Simulation summary

crystal; space group; method; remark; top zone-centre optical mode [1/cm]
AlCCo2Y; Cmcm, orthorhombic; PET-OMat-S (machine-learned potential); without LO-TO splitting; 909
TlCdInBr6; P312; PET-OMAD-S (machine-learned potential); without LO-TO splitting; 176
AlN2W; P3m1, trigonal; PET-OMAD-S (machine-learned potential); without LO-TO splitting; 930
Pt2Si2Zr; P4/nmm, tetragonal; PET-OMat-S (machine-learned potential); without LO-TO splitting; 442
Fe2Ni5Pt2; C2/m, monoclinic; PBEsol; without LO-TO splitting; 298
CaGaRh2Si; I4mm, tetragonal; SevenNet-l3i5 (machine-learned potential); without LO-TO splitting; 351
IrTiZn2; F-43m, cubic; PBEsol; without LO-TO splitting; 257
Au4HfMn; P4/mmm, tetragonal; PBEsol; without LO-TO splitting; 185